DFT results

compound, space group, case, theory, remark, result
Si, Fd-3m, "Zn interstitial at the Lomer dislocation, Burgers vector 1/2⟨110⟩, line along ⟨110⟩, glide plane (001), core structure: 5/7 ring, one defect per 15.4 Å of line", DFT-r2SCAN, this method missed its lab check; the crystal between the cell's cores is strongly sheared, "binding energy to the dislocation (positive = attractive) for a mid-gap Fermi level, charge state 0 at the core and +1 in the bulk 1.29 eV; defect–dislocation binding energy for q = 0, positive for attraction 1.30 eV"
SiC, P63mc, "Si_i at the 30° C-core Shockley partial in the basal plane, 4H polytype, Burgers vector 1/3⟨1-100⟩, line along ⟨11-20⟩, glide plane (0001), core structure: glide set, with its core atoms paired along the line, one defect per 12.3 Å of line", dielectric-dependent r2SCAN hybrid on r2SCAN geometries, "the same calculation in r2SCAN missed its lab check in Si; the core shifts or is rebuilt, so it depends on the defects' spacing", "binding energy to the dislocation (positive = attractive) for a mid-gap Fermi level, charge state 0 at the core and +2 in the bulk 6.33 eV"
Ru, P63/mmc, "Pd on Ru's site at the prismatic ⟨a⟩ edge dislocation, Burgers vector 1/3⟨11-20⟩, line along [0001], glide plane (1-100), one defect per 8.5 Å of line", RPBE on PBEsol geometries, the same calculation in r2SCAN missed its lab check in other metals, "E_b to the dislocation, positive if attractive 0.86 eV"
Mo, Im-3m, "W on Mo's site at the 1/2⟨111⟩ 71° mixed dislocation, Burgers vector 1/2⟨111⟩, line along ⟨111⟩, glide plane (110), one defect per 8.1 Å of line", RPBE on PBEsol geometries, "the same calculation in r2SCAN missed its lab check in other metals; only the best place tried, as it's hardly bound or is repelled", "E_b to the dislocation, positive if attractive -0.01 eV"